{"compound": "HF adsorbed on amorphous InGaZnO4 with 6.9 OH per nm²", "system": "coverage 0.86 per nm², intact", "method": "r²SCAN+rVV10", "remark": "one small patch, and a learned potential made the glass; the surface is metastable, as it has a lower form; at best metastable, as a reacted form is lower in r2SCAN+rVV10; a bond of the surface opens", "adsorbate net charge from Bader analysis [e]": -0.10, "vacuum energy level shift on adsorption [eV]": 0.60}